Computed values

| crystal | space group | system | theory | work function φ [eV] |
|---|---|---|---|---|
| Ag3Zr2 | No. 139 | (110) slab, 9.5 Å film | r²SCAN | 4.0 |
| MoAlZrN3 | No. 107 | (110) slab, 6.5 Å film | DFT-LDA | 3.4 |
| In4NiCa | No. 63 | (110) slab, 12.7 Å film | GGA-PBEsol | 3.8 |
| Sn3Pt7 | No. 12 | (100) slab, 15.2 Å film | N12 | 4.2 |